DFT results

Hf2Sn2TeS3Se4, 2D slab; GGA-PBE; electron affinity: 5.7 eV
orthorhombic calcium fluoride (CaF2) [Pnma, orthorhombic], (010) surface, film thickness 7.3 Å; HSE06@PBE; electron affinity: 1.1 eV
trigonal lutetium fluoride (LuF3) [P-3m1, trigonal], (10-10) surface, film thickness 6.7 Å; HSE06@PBE; electron affinity: 1.7 eV
Ge2SeTe [P21/m], sheet, 2 layers; rev-vdW-DF2 (remark: doubtful: the cells may differ in a second way, such as a distortion that only some of them made, so their differences needn't come from the stated change); electron affinity: 4.0 eV
cubic LiI(001) slab, film thickness 11.8 Å; GGA-PBEsol; electron affinity: 1.8 eV; vs experiment: LiI (Fm-3m): electron affinity 1.4 eV
monoclinic indium gallium aluminum arsenide (InGa2Al2As5) [Cm, monoclinic], (010) surface, film thickness 8.2 Å; HSE; electron affinity: 3.8 eV
tetragonal yttrium vanadium oxide (YVO4) [I41/amd, tetragonal], (110) surface, film thickness 7.5 Å; WC; electron affinity: 4.6 eV
AlSc2N3 [I4/mmm], (001) surface, 19.6 Å film; GGA-PBE; electron affinity: 2.9 eV
monoclinic zirconium titanium oxide (ZrTiO4) [P2/c, monoclinic], (001) surface, film thickness 5.1 Å; r²SCAN; electron affinity: 2.9 eV
monoclinic ZrO2(010) slab, film thickness 7.9 Å; HSE06@PBE; electron affinity: 1.4 eV; vs experiment: ZrO2 (phase not stated): electron affinity 2.5 eV
monoclinic Ge3SSeTe(010) slab [Cm, monoclinic], film thickness 10.0 Å; HSE06@PBE; electron affinity: 4.1 eV
AlIn5N6 [P31m], (10-10) surface, 15.8 Å film; HSE06@PBE; electron affinity: 4.8 eV